DFT results

monoclinic ordered Ga0.25Al0.75N in Cm, (31-3) slab | r2SCAN+rVV10 | E_surf: 2.6 J/m²
cubic tantala (Ta2O5) in Pm-3m, (111) slab | r2SCAN | E_surf: 0.3 J/m²
Hf2Zr5B4N4 in R3m, (10-17) surface | r2SCAN | E_surf: 2.4 J/m²
L21 Co2GaHf, (210) slab | r2SCAN | E_surf: 2.5 J/m²
hexagonal B16MnRe7 in P-6m2, (21-30) slab, NSP calculation | r2SCAN | E_surf: 3.7 J/m²
tetragonal Be3Cu2O5 in I-4m2, (103) slab | r2SCAN+U (remark: may be polar) | E_surf: 1.4 J/m²
trigonal CaN2Zn2 in P-3m1, (10-11) slab | r2SCAN | E_surf: 1.2 J/m²
cubic FeTcV2 in Fm-3m, (311) slab | r2SCAN | E_surf: 2.9 J/m²
KGdO2 in R-3m, (10-14) surface | r2SCAN+rVV10 | E_surf: 0.8 J/m²
rhombohedral Ag3S6Sb2Sc in R3, (0001) slab | r2SCAN+rVV10 | E_surf: 0.5 J/m²
TlRhS2 in R-3m, (0001) surface | r2SCAN+rVV10 | E_surf: 0.4 J/m²
rhombohedral BiLaMgO6Ti in R3, (01-12) slab | r2SCAN | E_surf: 1.0 J/m²
cubic HfOs2Sc in Fm-3m, (111) slab | PBEsol | E_surf: 2.9 J/m²
Zr6As5N2H2 in R-3m, (0001) surface | r2SCAN+D4 | E_surf: 0.2 J/m²
NaCu3Mn4O12 in Im-3, (301) surface | r2SCAN | E_surf: 1.5 J/m²
orthorhombic IrVZr in Amm2, (102) slab | r2SCAN | E_surf: 2.6 J/m²
monoclinic ordered Hg0.5Zn0.5AsP in P21/c, (110) slab | r2SCAN | E_surf: 0.4 J/m²
cubic CMg3Te in Pm-3m, (110) slab | r2SCAN+rVV10 | E_surf: 1.1 J/m²
tetragonal La2Sb in I4/mmm, (001) slab | r2SCAN+rVV10 | E_surf: 1.1 J/m²
RbNbSe2 in P63/mmc, (0001) surface | r2SCAN+rVV10 | E_surf: 0.5 J/m²
triclinic Cd8Mg8NP31Sn16 in P1, (101) slab | r2SCAN | E_surf: 0.8 J/m²
tetragonal InLa5Se4 in I4/m, (310) slab | r2SCAN+rVV10 | E_surf: 0.7 J/m²
tetragonal Al2Cu2Sr in I4/mmm, (104) slab | r2SCAN | E_surf: 1.1 J/m²
hexagonal WC in P-6m2, (11-20) surface | r2SCAN | E_surf: 4.0 J/m²; vs observed: WC (P-6m2): mean surface energy = 2.8 J/m²